DFT results

r2SCAN+rVV10 gives the (001) facet of orthorhombic Al2CaGa (No. 62) (t_film = 5.6 Å) (remark: doubtful) a density of states within about 0.2 eV of the Fermi level of 0.428 states/eV per atom.
r2SCAN gives tetragonal Al2Au2Y (No. 139) a density of states within about 0.2 eV of the Fermi level of 0.446 states/eV per atom.
HSE06 predicts that monoclinic RuSi2Sr (No. 11) has a density of states within about 0.2 eV of the Fermi level of 0.337 states/eV per atom.
rVV10 predicts that tetragonal Ir3MgNb2 (No. 123) has a density of states within about 0.2 eV of the Fermi level of 0.804 states/eV per atom.
rVV10 predicts that a sheet of monoclinic SeTeW (No. 12) (4 ML) has a density of states within about 0.2 eV of the Fermi level of 0.278 states/eV per atom.
HSE06 predicts that the (100) facet of tetragonal Au2Ca2Zn (No. 127) (t_film = 3.7 Å) (remark: doubtful) has a density of states within about 0.2 eV of the Fermi level of 0.297 states/eV per atom.
LDA predicts that the (001) facet of orthorhombic GaTi2 (No. 63) (t_film = 6.8 Å) has a density of states within about 0.2 eV of the Fermi level of 1.524 states/eV per atom.
LDA gives the (010) facet of orthorhombic MoNb5 (No. 65) (t_film = 13.7 Å) a density of states within about 0.2 eV of the Fermi level of 1.139 states/eV per atom.
PBEsol predicts that the (010) facet of monoclinic HgPSbSn3 (No. 11) (t_film = 6.0 Å) has a density of states within about 0.2 eV of the Fermi level of 0.249 states/eV per atom.
TM predicts that the (110) facet of orthorhombic AlGaInSb3 (No. 38) (t_film = 8.2 Å) (remark: doubtful: the cells may differ in a second way, such as a distortion that only some of them made, so their differences needn't come from the stated change) has a density of states within about 0.2 eV of the Fermi level of 0.308 states/eV per atom.
BLYP gives the (100) facet of tetragonal CoRhSi2Sr (No. 119) (t_film = 4.0 Å) a density of states within about 0.2 eV of the Fermi level of 0.753 states/eV per atom.
HSE06 gives AgCu3Al3 (R3m) a density of states within about 0.2 eV of the Fermi level of 0.222 states/eV per atom.